Calculated properties

[MS0] MoW2Ta3, thin (100)-oriented layer, ~8 Å thick, indexed on the ordered crystal's axes, outermost W replaced by Ru: workfunction = 4.02 eV
[DFT (PBEsol)] Ni3Pd3Co (11-20) surface (space group #160), t_film = 5.2 Å: workfunction = 4.79 eV
[rev-vdW-DF2] CuPdIrTi (1 1 0) surface (space group #216), t_film = 4.3 Å (remark: doubtful: the cells may differ in a second way, such as a distortion that only some of them made, so their differences needn't come from the stated change): workfunction = 4.84 eV
[hybrid DFT (HSE06)] Al6Cu3Co (11-20) surface (space group #156), t_film = 6.1 Å: workfunction = 4.60 eV